Calculated properties

Task: estimate the r²SCAN on r²SCAN+rVV10 geometries result for intact adsorbed CH2 on pristine (0001) facet of α-phase Al2O3 (adsorbed at a surface density of 0.73 × 10¹⁴ per cm²).
Answer: ΔE_vac relative to the adsorbate-free surface 0.02 eV